DFT results

r2SCAN+rVV10 run on midpoint configuration between AbC AcB and AbC BaC in antiparallel-stacked bilayer HfSe2, stacking listed bottom to top, anions in uppercase, symmetric dual-gate doping, electronic temperature 300 K, fixed atomic positions (remark: not checked against measurements) finished: electronic free energy relative to AbC AcB stacking with 3×10¹³ holes per cm² = 12.66 meV per unit cell, electronic free energy relative to AbC AcB stacking with 1×10¹³ holes per cm² = 12.90 meV per unit cell, electronic free energy relative to AbC AcB stacking with 0.3×10¹³ holes per cm² = 12.93 meV per unit cell, electronic free energy relative to AbC AcB stacking with no carriers = 12.94 meV per unit cell, electronic free energy relative to AbC AcB stacking with 0.3×10¹³ electrons per cm² = 12.95 meV per unit cell, electronic free energy relative to AbC AcB stacking with 1×10¹³ electrons per cm² = 12.92 meV per unit cell
r2SCAN+rVV10 run on midpoint configuration between AbC AcB and AbC BaC in antiparallel-stacked bilayer HfS2, stacking listed bottom to top, anions in uppercase, symmetric dual-gate doping, electronic temperature 300 K, fixed atomic positions (remark: not checked against measurements) finished: electronic free energy relative to AbC AcB stacking with 3×10¹³ holes per cm² = 11.46 meV per unit cell, electronic free energy relative to AbC AcB stacking with 1×10¹³ holes per cm² = 11.72 meV per unit cell, electronic free energy relative to AbC AcB stacking with 0.3×10¹³ holes per cm² = 11.77 meV per unit cell, electronic free energy relative to AbC AcB stacking with no carriers = 11.79 meV per unit cell, electronic free energy relative to AbC AcB stacking with 0.3×10¹³ electrons per cm² = 11.79 meV per unit cell, electronic free energy relative to AbC AcB stacking with 1×10¹³ electrons per cm² = 11.76 meV per unit cell